First-principles data

formula, space group, method, result
GeK2O6Te, R3, DFT (r2SCAN), field gradient Vzz (Ge) 0.55 ×10²¹ V/m²; field gradient's asymmetry (Ge) 0.00; quadrupole coupling size (Ge) 2.60 MHz; highest NQR line (Ge) 0.434 MHz; field gradient Vzz (Te) 1.51 ×10²¹ V/m²; field gradient's asymmetry (Te) 0.00
Ga2MgZn4, P-1, DFT (r2SCAN), mean Bader basin volume (Mg) 6.8 Å³; mean Bader basin volume (Zn) 15.7 Å³; mean Bader basin volume (Ga) 22.8 Å³
Cd3I2O12Pb2Se4, P2/c, r²SCAN shifted to the HSE06 gap, refractive index at long wavelengths 2.03; electronic permittivity 4.13; refractive index at 589 nm 2.10; birefringence at long wavelengths 0.117; birefringence at 589 nm 0.131; Abbe number 20
BaNb2O11P2, R-3m, r²SCAN shifted to the HSE06 gap, onset of direct absorption at 1 per μm 3.79 eV; calculated onset above band gap 0.28 eV; onset of direct absorption at 10 per μm 4.37 eV; direct absorption at 589 nm 0.00 per μm; efficiency of an ideal solar cell 0.5 μm thick by direct absorption 0.3 %